When Al2 Fe3 (space group Fdd2) is calculated with DFT-r2SCAN, the calculated band gap is 0.00 eV. When Ti1 Zr7 (space group Immm) (constrained to the ScZr7 lattice) is calculated with DFT-r2SCAN, the calculated band gap is 0.00 eV. When Hf1 S8 Se2 Sn4 (space group C2/m) (+3% isotropic strain within the (001) plane) is calculated with HSE06+D3(BJ), the calculated band gap is 1.52 eV. When Ti2 V1 (space group Fd-3m) is calculated with DFT-PBEsol, the calculated band gap is 0.00 eV.